Computed values

According to DD-PBE0 on HSE06 geometries, a Ca-on-Ga substitution adjacent to a Fe-on-Ga substitution (Ca_Ga–Fe_Ga) in wurtzite GaN (charge -1, spin 5/2, about Cs symmetry) has a total spin-up minus spin-down population of the Ca atoms of 0.01 electrons, a total spin-up minus spin-down population of the Fe atoms of 4.03 electrons, a total spin-up minus spin-down population of the Ga atoms of 0.12 electrons and a total spin-up minus spin-down population of the N atoms of 0.84 electrons.